First-principles data

Task: estimate the rev-vdW-DF2 result for the elementary step CCHCHCCHC* → CCHCHC* + CHC* on Rh(111) at an N precoverage of 4.0 nm⁻² (surface cell area 1.01 nm²) (remark: this method missed its lab check on clean surfaces' barriers).
Answer: reverse activation barrier from the separately adsorbed products 1.11 eV and energy of the transition state less that on the clean surface, both relative to the gas 1.00 eV

Task: estimate the rev-vdW-DF2 result for the reaction CH4* → CH3* + H* on Al-terminated θ-CuAl2(001) precovered with 8.2 CH3 per nm² (surface cell area 1.46 nm²) (remark: this method missed its lab check on clean surfaces' barriers; the surface itself rearranges; the layer rearranges into a higher form than its reference, and a lower one may exist).
Answer: reverse activation barrier from the separately adsorbed products 1.38 eV

Task: estimate the RPBE//rev-vdW-DF2 result for the elementary step Ru(PF3)5* → Ru(PF3)4* + PF3* on Ru(0001) at an N precoverage of 3.8 nm⁻² (surface cell area 1.59 nm²) (remark: an adsorbed state may be short-lived; the barrier may be too high, as the path starts above the reactants' lowest state; further bonds break past the saddle).
Answer: reverse activation barrier from the separately adsorbed products 2.96 eV

Q: What does optB88-vdW//rev-vdW-DF2 give for BI3(ads) → BI2(ads) + I(ads) on Mo(110) at a B precoverage of 23.2 nm⁻² (surface cell area 1.12 nm²) (remark: the same calculation in rev-vdW-DF2 missed its lab check on clean surfaces' barriers)?
A: The reverse activation barrier from the separately adsorbed products is 0.70 eV and the energy of the transition state relative to the gas-phase reactant is -1.62 eV.

Q: What does rev-vdW-DF2 give for the reaction SiH2SiH2* → 2 SiH2* on Co/Si-terminated CoSi(100) precovered with 12.8 Si per nm² (surface cell area 1.17 nm²) (remark: this method missed its lab check on clean surfaces' barriers)?
A: The reverse activation barrier from the separately adsorbed products is 1.00 eV and the energy of the transition state less that on the clean surface, both relative to the gas is 1.88 eV.

Task: estimate the RPBE//rev-vdW-DF2 result for the reaction CH3C(CH2)CH3* → CH3C(CH2)CH2* + H* on Al-terminated RuAl(100) precovered with 1.9 tmm per nm² (1.07 nm² cell, tmm: trimethylenemethane).
Answer: reverse activation barrier from the separately adsorbed products 1.39 eV and energy of the transition state less that on the clean surface, both relative to the gas 0.36 eV

Q: What does rev-vdW-DF2 give for the reaction Mo(N(CH3)2)4* → Mo(N(CH3)2)3* + N(CH3)2* on Si-terminated tetragonal MoSi2(112) precovered with 15.7 Si per nm² (1.65 nm² cell) (remark: this method missed its lab check on clean surfaces' barriers; the surface itself rearranges; an adsorbed state may be short-lived; the layer rearranges into a lower form than its reference; the barrier may be too high, as the path starts above the reactants' lowest state; the search may have missed a lower arrangement of the layer; the layer is metastable)?
A: The reverse activation barrier from the separately adsorbed products is 2.15 eV.

Q: What does rev-vdW-DF2 give for the reaction Ni(iPr-dad)2* → Ni(CH3CH(CH3)NCHCHNC(CH3)CH3)(iPr-dad)* + H* on Ni/Si-terminated NiSi(111) precovered with 13.0 Si per nm² (1.54 nm² cell, iPr-dad: 1,4-diisopropyl-1,4-diazabutadiene) (remark: this method missed its lab check on clean surfaces' barriers; the surface itself rearranges; the search may have missed a lower arrangement of the layer)?
A: The reverse activation barrier from the separately adsorbed products is 2.39 eV.